LDA predicts that ZrCu<sub>2</sub>Ga (Fm-3m) has a lowest optical phonon at the zone centre (negative if imaginary) of 140.8 cm⁻¹.
PET-OMAD-S (machine-learned potential) predicts that In2Al4P5Bi (P3m1) has a lowest optical phonon at the zone centre (negative if imaginary) of 28.19 cm⁻¹.
r2SCAN predicts that Ga2Al3P3As2 (R3m) has a lowest optical phonon at the zone centre (negative if imaginary) of 53.74 cm⁻¹.
r2SCAN gives CaAl<sub>2</sub>Te<sub>4</sub> (P4/nbm) (+1% biaxial strain in (001), no Poisson relaxation) a lowest optical phonon at the zone centre (negative if imaginary) of 40.06 cm⁻¹, a mean electronic relative permittivity of 6.828 and a long-wavelength refractive index (mean over directions) of 2.613.
PET-MAD-S 1.6 (machine-learned potential) gives Cs<sub>2</sub>PtH<sub>4</sub> (I4/mmm) a lowest optical phonon at the zone centre (negative if imaginary) of 41.27 cm⁻¹.
r2SCAN predicts that FeCu<sub>4</sub>S<sub>4</sub> (I-42m) has a lowest optical phonon at the zone centre (negative if imaginary) of 83.67 cm⁻¹.
r2SCAN gives Na2AcYS4 (P2/m) (at 4.5 GPa) a lowest optical phonon at the zone centre (negative if imaginary) of 61.37 cm⁻¹.
HSE12 gives LuCoC<sub>2</sub> (Amm2) a lowest optical phonon at the zone centre (negative if imaginary) of 158.8 cm⁻¹.
PBEsol predicts that Ag<sub>3</sub>Te<sub>2</sub> (P-3m1) has a lowest optical phonon at the zone centre (negative if imaginary) of 69.03 cm⁻¹, a resistivity from phonons at 300 K (in the basal plane) of 25.84 μΩ cm, a resistivity from phonons at 300 K (along c) of 41.79 μΩ cm, an electron-phonon coupling constant λ of 0.372 and an electrons' mean free path at 300 K of 7.654 nm.
HSE03 gives RuCuAl6 (Fm-3m) a lowest optical phonon at the zone centre (negative if imaginary) of 103.7 cm⁻¹.
HSE06+D3 predicts that TiN<sub>2</sub>O<sub>6</sub>F<sub>2</sub> (P-3) has a lowest optical phonon at the zone centre (negative if imaginary) of 140.6 cm⁻¹.
PBEsol predicts that ScCdGa (P-6m2) has a lowest optical phonon at the zone centre (negative if imaginary) of 59.83 cm⁻¹.
PBEsol predicts that CsKSe (P42/mmc) (on the lattice of CsKS) has a lowest optical phonon at the zone centre (negative if imaginary) of 46.08 cm⁻¹.
r2SCAN predicts that RbLaO2 (R3m) has a lowest optical phonon at the zone centre (negative if imaginary) of 53.54 cm⁻¹, a mean lattice thermal conductivity at 300 K of 4.583 W/(m K), a lattice thermal conductivity across the c axis at 300 K of 5.483 W/(m K), a lattice thermal conductivity along the c axis at 300 K of 2.784 W/(m K) and a mean lattice thermal conductivity at 300 K with a single isotope of each element of 4.595 W/(m K).
PBEsol predicts that SrAuF5 (P-1) (on the lattice of CaAuF5) has a lowest optical phonon at the zone centre (negative if imaginary) of -162.4 cm⁻¹, a mean electronic relative permittivity of 2.356 and a long-wavelength refractive index (mean over directions) of 1.535.
MACE-MPA-0 (machine-learned potential) predicts that TiNb<sub>4</sub>CN<sub>4</sub> (P3m1) has a lowest optical phonon at the zone centre (negative if imaginary) of 65.43 cm⁻¹.